When an unsupported (111) nanosheet comprising 5 cationic layers of orthorhombic Pca21-HfO2 (polar axis c, with 2 × (O replaced by NH) on each face per 45 Å² cell) is calculated with r2SCAN+rVV10 (remark: not checked against measurements), the layer-resolved ECoN, cation layer 1 from the positive (P+) polar surface is 5.7, the layer-resolved ECoN, cation layer 2 from the positive (P+) polar surface is 6.7, the layer-resolved ECoN, cation layer 3 from the positive (P+) polar surface is 6.7, the layer-resolved ECoN, cation layer 4 from the positive (P+) polar surface is 6.7 and the layer-resolved ECoN, cation layer 5 from the positive (P+) polar surface is 5.8.